Simulation summary

Compound, Space group, Method, Result
rhombohedral K2Cd(SeO3)2, R-3m, HSE06, theoretical least direct gap 5.69 eV; density 4.09 g/cm³; energy above competing phases -14 meV/atom
K3(H2SO4)(HSO4)3, P1, r2SCAN, theoretical band gap 6.1 eV
orthorhombic Rb2AgVTe4, Fddd, PBE, theoretical band gap 0.3 eV
RbTlBr3, P21/m, r2SCAN+rVV10, formation energy -1.2 eV/atom
orthorhombic MoRhSi, Pnma, r2SCAN, bulk modulus 253 GPa
rhombohedral HfMn2, R-3m, r2SCAN, theoretical band gap 0.0 eV
orthorhombic NbVO4, P212121, r2SCAN+rVV10, volume 11 Å³/atom
Cs2MoCl4, P4/mmm, HSEsol, largest atomic moment 0.73 μB; magnetisation 0.00 T
monoclinic Cu2B2SeS3, C2, r2SCAN+rVV10, density 4.61 g/cm³; energy above competing phases 17 meV/atom; cohesive energy 4.47 eV/atom
orthorhombic WCoP, Pnma, r2SCAN, volume 12 Å³/atom
Na4TlCl5, Cmcm, r2SCAN+rVV10, formation energy -1.9 eV/atom
Sc3CuAu2In3, P-62m, r2SCAN, formation energy -0.7 eV/atom
NaLiTa2S4, Pnnm, r2SCAN, volume 17 Å³/atom
Cr2Fe3Ge2, R3m, PBE, formation energy 0.0 eV/atom
orthorhombic CoGa3, Pnma, PBE, density 7.47 g/cm³; energy above competing phases 51 meV/atom; cohesive energy 3.43 eV/atom; states at Fermi level 0.47 per eV per atom
orthorhombic NbIrSi, Pnma, r2SCAN, shear modulus 133.6 GPa; Young's modulus 343 GPa